DFT results

At the PBEsol level, the band of the antisymmetric Si-O stretch of OH bonded to Si (mixed with the bend of OH bonded to Si; Si-O stretch of OH bonded to Si; one mode per cell) on amorphous SiO2 with 4.1 OH per nm² (1.5 nm² cell) (remark: such values missed their lab check in r2SCAN+rVV10; one small patch, and a learned potential made the glass) shows a wave number (harmonic) of 1049 cm^-1.